DFT results

amorphous indium gallium oxide with an atomic In:Ga ratio of 2:1, 48 In atoms, sample 6, generated by quenching, no defect introduced; LAK on r²SCAN geometries (remark: such values missed their lab check, which had only other elements; a learned potential made the glass); mean size of the quadrupole coupling C_Q of ¹¹⁵In (over all): 203 MHz; mean size of the quadrupole coupling C_Q of ¹¹⁵In (over the 20 bonded to 5 O): 204 MHz; mean size of the quadrupole coupling C_Q of ¹¹⁵In (over the 26 bonded to 6 O): 204 MHz
amorphous indium gallium oxide with an atomic In:Ga ratio of 1:5, 12 In atoms, sample 6, generated by quenching, no defect introduced; LAK on r²SCAN geometries (remark: such values missed their lab check, which had only other elements; a learned potential made the glass); mean size of the quadrupole coupling C_Q of ¹¹⁵In (over all): 207 MHz; mean size of the quadrupole coupling C_Q of ¹¹⁵In (over the 5 bonded to 5 O): 239 MHz; mean size of the quadrupole coupling C_Q of ¹¹⁵In (over the 7 bonded to 6 O): 183 MHz
amorphous 2:1:3 indium-gallium-zinc oxide, 24 In atoms, sample 3, generated by quenching, no defect introduced; r²SCAN with semicore states (remark: such values missed their lab check, which had only other elements; a learned potential made the glass); mean size of the quadrupole coupling C_Q of ¹¹⁵In (over all): 198 MHz; mean size of the quadrupole coupling C_Q of ¹¹⁵In (over the 8 bonded to 5 O): 178 MHz; mean size of the quadrupole coupling C_Q of ¹¹⁵In (over the 14 bonded to 6 O): 210 MHz